Calculated properties

B₂Co₂Sm in I4/mmm | r2SCAN+rVV10 | second-largest principal plasma energy ħω_p as a fraction of the largest: 0.76 | α_sol (flat surface): 47 % | T_vis (daylight, 10 nm thick film): 29 % | LSPR quality factor −ε′/ε″ (λ = 633 nm): 0.00 | reflectance R at λ = 633 nm: 52 % | polarization contrast in reflectance at 633 nm: 3 points
Ca₂Mn₃O₈ in C2/m | r2SCAN+U | spin-spiral energy gain over the lowest collinear state: 0.0 meV per magnetic atom | spin-spiral twist rate q: 0 ° per nm | canting angle from collinear alignment of the spin spiral's closest spins that rotate relative to each other: 0.00 ° | portion of the energy cost of twisting the magnetic order offset by frustrated couplings: 5 %
CdIn2GeN4 in I-42m | HSE06+D3 | mean atomic volume: 13.9 Å³ per atom
Sn3WO6 in C2/c | r2SCAN+rVV10 | E_form: -1.67 eV per atom
CdBeS2 in Pna21 | DFT-r2SCAN | ε(0): 8.8
LiSbO3 in R-3 | DFT-r2SCAN | E_form: -1.82 eV per atom
AuInSe2 in R-3m | DFT-HSE06 | computed energy band gap: 0.80 eV
Cu₂NiO₅Si in C2/m | r2SCAN+U | mean free path at which the normalized cumulative κph reaches 0.5 at 300 K in r²SCAN+U BTE calculations: 75.3 nm | four-phonon contribution to the total scattering rate of heat-carrying phonons at 300 K (BTE, r2SCAN+U): 9.2 %
FeZn7 in Fm-3m, (211) surface | DFT-r2SCAN | surface energy σ: 1.09 J m⁻²
AgCdCuSe₄Sn in I-4 | r2SCAN+rVV10 | mass per unit volume: 5.78 g cm⁻³ | energy relative to the most stable decomposition products: 24 meV per atom | cohesive energy: 3.26 eV per atom
Nb4VO12 in P1 | r2SCAN+U | K0: 90 GPa
CoNb₃Se₆ in P6₃22 | DFT-r2SCAN | K0: 75 GPa
Ga₂GeO₅ in Pnnm | DFT-r2SCAN | ε∞ (r2SCAN): 3.28
Pd₃S₂ in R32, (02-21)-oriented surface | DFT-r2SCAN (remark: perhaps lowered by a distortion) | surface energy σ: 0.77 J m⁻²
Ag₃NdPd₂ in Imm2 | DFT-r2SCAN | E_form: -0.43 eV per atom
AsBi₅Sr₈ in I-4 | DFT-r2SCAN | magnetic moment per atom: 0.00 μB/atom